Calculations on aqueous-phase [Ge(HO2)2(OH)3]− (trigonal bipyramidal, singlet, ligand bound by 2 O, protonated at O ×2; ligand, in any protonation state: peroxide) with ωB97M-V/SMD//B3LYP-D4 with no outer waters yield a lowest Wiberg bond order from Ge to the ligand's O of 0.52, a highest Wiberg bond order from Ge to the ligand's O of 0.53, a lowest Wiberg bond order from Ge to hydroxide of 0.69 and a highest Wiberg bond order from Ge to hydroxide of 0.70.